First-principles data

compound; space group; case; theory; ΔEf [eV]
ordered In0.5Al0.5As; P1, #1; point defect v_As^{0} (site 1 of 6), 24-atom supercell, elemental reference states; DFT-r2SCAN; 3.9
MgHfTa2O8; P2, #3; point defect v_Ta^{0} (site 1 of 2), 24-atom supercell, elemental reference states; PET-OMat-S+D3(BJ) (machine-learned potential); 17.9